{"compound": "WRuPtNi", "space_group": "Pmmm", "method": "optB86b-vdW", "remark": "doubtful: it includes the strain energy of another functional's geometry", "energy of mixing from WRu2Ni and WPt2Ni in the P4/mmm structure [meV/atom]": -75.42}